Calculated properties

Q: What does r²SCAN with the gap of HSE06, with independent particles give for MgSbF5 (space group P2_1/c, no. 14)?
A: The imaginary part of the film's refractive index at 193 nm is 0.14 and the thin-film refractive index (n) at λ = 193 nm is 2.20.

Task: estimate the r²SCAN, with independent particles result for Tb5Mg24 (space group I-43m, no. 217).
Answer: imaginary part of the film's refractive index at 193 nm 1.60 and thin-film refractive index (n) at λ = 193 nm 0.34

Q: What does r²SCAN, with independent particles give for Ti6Rh7Ga16 (space group Fm-3m, no. 225)?
A: The imaginary part of the film's refractive index at 193 nm is 2.27 and the thin-film refractive index (n) at λ = 193 nm is 1.96.

Q: What does r²SCAN with the gap of HSE06, with independent particles give for gurimite (Ba3V2O8)?
A: The imaginary part of the film's refractive index at 193 nm is 0.60 and the thin-film refractive index (n) at λ = 193 nm is 2.07.

Q: What does r²SCAN, with independent particles give for Fe4CoAl5 (space group P4/mmm, no. 123)?
A: The imaginary part of the film's refractive index at 193 nm is 2.35 and the thin-film refractive index (n) at λ = 193 nm is 2.11.

Q: What does r²SCAN, with independent particles give for Li2Cu3 (space group P-1)?
A: The imaginary part of the film's refractive index at 193 nm is 1.28 and the thin-film refractive index (n) at λ = 193 nm is 0.73.

Q: What does r²SCAN+rVV10, with independent particles give for CsHg3Bi (space group Cmcm, no. 63)?
A: The imaginary part of the film's refractive index at 193 nm is 1.33, the thin-film refractive index (n) at λ = 193 nm is 0.81 and the thickness for OD 3 at 193 nm is 86 nm.

Q: What does r²SCAN+rVV10, with independent particles give for Y2SiP (space group Cmcm, no. 63)?
A: The imaginary part of the film's refractive index at 193 nm is 2.00 and the thin-film refractive index (n) at λ = 193 nm is 1.71.

Task: estimate the r²SCAN with the gap of HSE06, with independent particles result for Ca3Ga4O9 (space group Cmm2, no. 35).
Answer: imaginary part of the film's refractive index at 193 nm 0.29 and thin-film refractive index (n) at λ = 193 nm 2.06

Task: estimate the r²SCAN, with independent particles result for ScRu3Al2 (space group P-3m1, no. 164).
Answer: imaginary part of the film's refractive index at 193 nm 2.22 and thin-film refractive index (n) at λ = 193 nm 1.40

Q: What does r²SCAN, with independent particles give for CsHgTl4 (space group P-6m2, no. 187)?
A: The imaginary part of the film's refractive index at 193 nm is 1.18, the thin-film refractive index (n) at λ = 193 nm is 0.79 and the thickness for OD 3 at 193 nm is 97 nm.

Task: estimate the r²SCAN, with independent particles result for hexagonal close-packed V.
Answer: imaginary part of the film's refractive index at 193 nm 2.13 and thin-film refractive index (n) at λ = 193 nm 0.67

Q: What does r²SCAN, with independent particles give for YPt4 (space group Imma, no. 74)?
A: The imaginary part of the film's refractive index at 193 nm is 2.08 and the thin-film refractive index (n) at λ = 193 nm is 1.58.

Q: What does r²SCAN+D4 with the gap of HSE06, with independent particles give for rhombohedral Sb2Se3 (space group R-3m, no. 166)?
A: The imaginary part of the film's refractive index at 193 nm is 1.55 and the thin-film refractive index (n) at λ = 193 nm is 0.91.

Task: estimate the r²SCAN, with independent particles result for alpha-Zr (space group P6_3/mmc, no. 194).
Answer: imaginary part of the film's refractive index at 193 nm 2.12, thin-film refractive index (n) at λ = 193 nm 0.70 and thickness for OD 3 at 193 nm 55 nm

Task: estimate the r²SCAN, with independent particles result for La2Ni3Ga (space group R-3m, no. 166).
Answer: imaginary part of the film's refractive index at 193 nm 1.78, thin-film refractive index (n) at λ = 193 nm 1.10 and thickness for OD 3 at 193 nm 63 nm

Q: What does r²SCAN with the gap of HSE06, with independent particles give for Ba2SrUO6 (space group R-3, no. 148)?
A: The imaginary part of the film's refractive index at 193 nm is 0.23 and the thin-film refractive index (n) at λ = 193 nm is 2.30.

Q: What does r²SCAN, with independent particles give for Fe4Co5 (space group I4/mmm, no. 139)?
A: The imaginary part of the film's refractive index at 193 nm is 1.54, the thin-film refractive index (n) at λ = 193 nm is 1.05 and the thickness for OD 3 at 193 nm is 73 nm.

Task: estimate the r²SCAN+U with the gap of HSE06, with independent particles result for Lu2CuO4 (space group I4/mmm, no. 139).
Answer: imaginary part of the film's refractive index at 193 nm 0.18 and thin-film refractive index (n) at λ = 193 nm 2.36

Q: What does r²SCAN, with independent particles give for Heusler Ni2MnSn (space group Fm-3m, no. 225)?
A: The imaginary part of the film's refractive index at 193 nm is 1.80, the thin-film refractive index (n) at λ = 193 nm is 1.94 and the thickness for OD 3 at 193 nm is 59 nm.

Q: What does r²SCAN+rVV10, with independent particles give for HgSnAs2 (space group I-42d, no. 122)?
A: The imaginary part of the film's refractive index at 193 nm is 2.10, the thin-film refractive index (n) at λ = 193 nm is 1.23 and the thickness for OD 3 at 193 nm is 53 nm.

Task: estimate the r²SCAN, with independent particles result for MgPd7Au4 (space group P-1, no. 2).
Answer: imaginary part of the film's refractive index at 193 nm 1.39 and thin-film refractive index (n) at λ = 193 nm 1.31

Task: estimate the r²SCAN with the gap of HSE06, with independent particles result for Ba3Si6O12N2 (space group P-3).
Answer: imaginary part of the film's refractive index at 193 nm 0.00 and thin-film refractive index (n) at λ = 193 nm 1.91

Q: What does r²SCAN, with independent particles give for MnCuZnGa (space group Pmmm, no. 47)?
A: The imaginary part of the film's refractive index at 193 nm is 2.16 and the thin-film refractive index (n) at λ = 193 nm is 1.35.

Q: What does r²SCAN, with independent particles give for Cs2Au4Cd5 (space group Fmmm, no. 69)?
A: The imaginary part of the film's refractive index at 193 nm is 0.88 and the thin-film refractive index (n) at λ = 193 nm is 0.93.

Q: What does r²SCAN, with independent particles give for C16 Zr2Ni (space group I4/mcm, no. 140)?
A: The imaginary part of the film's refractive index at 193 nm is 2.23, the thin-film refractive index (n) at λ = 193 nm is 1.14 and the thickness for OD 3 at 193 nm is 50 nm.

Task: estimate the r²SCAN, with independent particles result for Sr3MgSi8 (space group R32, no. 155).
Answer: imaginary part of the film's refractive index at 193 nm 2.19 and thin-film refractive index (n) at λ = 193 nm 0.85

Task: estimate the r²SCAN, with independent particles result for PtAu7 (space group Fm-3m, no. 225).
Answer: imaginary part of the film's refractive index at 193 nm 1.30, thin-film refractive index (n) at λ = 193 nm 1.76 and thickness for OD 3 at 193 nm 82 nm

Task: estimate the r²SCAN, with independent particles result for Fe2PdAl2B2 (space group Cmmm, no. 65).
Answer: imaginary part of the film's refractive index at 193 nm 1.94, thin-film refractive index (n) at λ = 193 nm 2.14 and thickness for OD 3 at 193 nm 54 nm

Task: estimate the r²SCAN with the gap of HSE06, with independent particles result for BaCrF7 (space group P2_1/c, no. 14).
Answer: imaginary part of the film's refractive index at 193 nm 0.38 and thin-film refractive index (n) at λ = 193 nm 1.50

Task: estimate the r²SCAN+rVV10, with independent particles result for Hf2Sb3Te (space group P21/m).
Answer: imaginary part of the film's refractive index at 193 nm 2.58 and thin-film refractive index (n) at λ = 193 nm 1.30

Q: What does r²SCAN, with independent particles give for La4IrAl (space group F-43m, no. 216)?
A: The imaginary part of the film's refractive index at 193 nm is 1.99, the thin-film refractive index (n) at λ = 193 nm is 0.81 and the thickness for OD 3 at 193 nm is 58 nm.